DFT results

Q: What does r2SCAN give for Ta₂CoRh₅ (Pbam, #55)?
A: The electric field gradient (EFG) V_zz at tantalum nuclei is -1.40 ×10²¹ V/m², the EFG asymmetry (Ta) is 0.73, the Ta quadrupolar coupling constant C_Q (absolute value) is 107 MHz, the highest nuclear quadrupole resonance frequency of tantalum is 21.6 MHz, the electric field gradient (EFG) V_zz at cobalt nuclei is -3.56 ×10²¹ V/m² and the EFG asymmetry (Co) is 0.70.

Q: What does r2SCAN give for ScPd₂Si₃ (C2/m, #12)?
A: The electric field gradient (EFG) V_zz at scandium nuclei is 0.71 ×10²¹ V/m², the EFG asymmetry (Sc) is 0.33, the Sc quadrupolar coupling constant C_Q (absolute value) is 3.80 MHz and the highest nuclear quadrupole resonance frequency of scandium is 0.805 MHz.

Q: What does r2SCAN+rVV10 give for InAlSb₂ (P-4m2, #115)?
A: The electric field gradient (EFG) V_zz at indium nuclei is -1.79 ×10²¹ V/m², the EFG asymmetry (In) is 0.00, the In quadrupolar coupling constant C_Q (absolute value) is 33.4 MHz, the highest nuclear quadrupole resonance frequency of indium is 5.57 MHz, the electric field gradient (EFG) V_zz at aluminum nuclei is 0.42 ×10²¹ V/m² and the EFG asymmetry (Al) is 0.00.

Task: estimate the r2SCAN result for Hf₄GaC₂Te (P-6m2, #187).
Answer: electric field gradient (EFG) V_zz at tellurium nuclei 16.1 ×10²¹ V/m² and EFG asymmetry (Te) 0.00

Q: What does r2SCAN give for Y₆AgIn₃ (P2₁/m, #11)?
A: The electric field gradient (EFG) V_zz at silver nuclei is -4.92 ×10²¹ V/m² and the EFG asymmetry (Ag) is 0.67.

Task: estimate the r2SCAN+rVV10 result for SrMgBiI (R-3m, #166).
Answer: electric field gradient (EFG) V_zz at strontium nuclei 0.36 ×10²¹ V/m², EFG asymmetry (Sr) 0.00, Sr quadrupolar coupling constant C_Q (absolute value) 2.68 MHz, highest nuclear quadrupole resonance frequency of strontium 0.446 MHz, electric field gradient (EFG) V_zz at magnesium nuclei -0.043 ×10²¹ V/m² and EFG asymmetry (Mg) 0.00

Task: estimate the r2SCAN+rVV10 result for Ag2ZnSeBr2 (Cmc21).
Answer: electric field gradient (EFG) V_zz at silver nuclei -8.56 ×10²¹ V/m², EFG asymmetry (Ag) 0.68, electric field gradient (EFG) V_zz at zinc nuclei -4.24 ×10²¹ V/m², EFG asymmetry (Zn) 0.60, Zn quadrupolar coupling constant C_Q (absolute value) 12.5 MHz and highest nuclear quadrupole resonance frequency of zinc 3.54 MHz

Q: What does r2SCAN give for CsNS₂O₄F₂ (P2₁/c, #14)?
A: The electric field gradient (EFG) V_zz at cesium nuclei is -2.94 ×10²¹ V/m², the EFG asymmetry (Cs) is 0.69, the Cs quadrupolar coupling constant C_Q (absolute value) is 0.244 MHz, the highest nuclear quadrupole resonance frequency of cesium is 0.050 MHz, the electric field gradient (EFG) V_zz at nitrogen nuclei is 9.09 ×10²¹ V/m² and the EFG asymmetry (N) is 0.59.

Q: What does r2SCAN+rVV10 give for K₂Ba₃I₈ (C2/m, #12)?
A: The electric field gradient (EFG) V_zz at potassium nuclei is -0.52 ×10²¹ V/m², the EFG asymmetry (K) is 0.92, the K quadrupolar coupling constant C_Q (absolute value) is 0.765 MHz and the highest nuclear quadrupole resonance frequency of potassium is 0.433 MHz.

Q: What does r2SCAN+rVV10 give for K₂AgLaCl₆ (P2₁/c, #14)?
A: The electric field gradient (EFG) V_zz at potassium nuclei is -0.87 ×10²¹ V/m², the EFG asymmetry (K) is 0.51, the K quadrupolar coupling constant C_Q (absolute value) is 1.27 MHz, the highest nuclear quadrupole resonance frequency of potassium is 0.664 MHz, the electric field gradient (EFG) V_zz at silver nuclei is 1.60 ×10²¹ V/m² and the EFG asymmetry (Ag) is 0.68.

Q: What does r2SCAN+U give for Cu₃RhF₈ (P1, #1)?
A: The electric field gradient (EFG) V_zz at rhodium nuclei is -3.18 ×10²¹ V/m² and the EFG asymmetry (Rh) is 0.79.

Task: estimate the r2SCAN result for Pr₂Co₂Al (Immm, #71).
Answer: electric field gradient (EFG) V_zz at cobalt nuclei -3.25 ×10²¹ V/m², EFG asymmetry (Co) 0.61, Co quadrupolar coupling constant C_Q (absolute value) 33.0 MHz, highest nuclear quadrupole resonance frequency of cobalt 6.80 MHz, electric field gradient (EFG) V_zz at aluminum nuclei 2.01 ×10²¹ V/m² and EFG asymmetry (Al) 0.63